crystal  case  method  remark  ground-state Bader charge of Cu [e]  Bader charge on Cu in the core-hole state, including the charge of the hole [e]
clean (111) surface of copper  surface Cu atom (bonded to 9 Cu, and to N of the adsorbate; 0.1 Å above the adsorbate-free surface's top heavy atom; one of 2 alike) beside the adsorbed product of the step NH2* → NH* + H* (earlier: NH2 is adsorbed alone), surface concentration Γ = 1.14 nm⁻²  r2SCAN on r2SCAN+rVV10 geometries  the product may have lower forms  0.21  0.69